DFT results

compound; case; method; remark; result
bare (001) face of GaAs with the β-type centered (4×4) reconstruction; neutral Bi atom on As's site, A = 1.28 nm² per surface cell; ωB97M-V//r²SCAN+rVV10; r2SCAN+rVV10 missed its lab check; "segregation energy from the eighth atomic layer to the top atomic layer (negative if favourable) -1.45 eV; segregation energy from the eighth atomic layer to the second atomic layer (a fourfold site next to two anions) (negative if favourable) -0.57 eV; segregation energy from the eighth atomic layer to the second atomic layer (a threefold site next to one anion) (negative if favourable) -1.01 eV; segregation energy from the eighth atomic layer to the fourth atomic layer (negative if favourable) -0.28 eV; segregation energy from the eighth atomic layer to the sixth atomic layer (negative if favourable) 0.05 eV"
free-standing rutile (P42/mnm) TiO₂(101) slab with 6 cation layers; uncapped, biaxial strain: +2%; LDA on r²SCAN+rVV10 geometries; not checked against measurements; "surface energy (mean of both faces, relative to the equally strained crystal) 1.30 J/m²; magnitude of the difference between its faces' vacuum levels 0.01 eV"
polar orthorhombic (space group No. 29, Pca2_1) ZrO₂ containing Mo on 6.25% of cation sites and compensating cation-site vacancies on 3.12% of cation sites; zero external stress, one special quasi-random Zr₂₉Mo₂O₆₄ cell, domain-wall-free switching with interchange of the spacer and polar layers; r²SCAN+rVV10; -; "mean travel of the anions relative to the cations 0.592 Å; effective charge of an anion over its travel -1.98 e"
the reaction RhCl3* + SiCl3* → RhCl2* + SiCl4* on Si-terminated MnP-type RhSi(011) (axes b < a < c); -; harmonic transition-state theory on optB88-vdW//rev-vdW-DF2; "the same calculation in rev-vdW-DF2 missed its lab check on barriers; further bonds break past the saddle"; "log10 of the forward rate constant in s⁻¹ (200 °C, per site at unit coverages) 1.8; log10 of the forward rate constant in s⁻¹ (300 °C, per site at unit coverages) 3.7; log10 of the forward rate constant in s⁻¹ (400 °C, per site at unit coverages) 5.1; log10 of the backward rate constant in s⁻¹ (300 °C, per site at unit coverages) 7.9"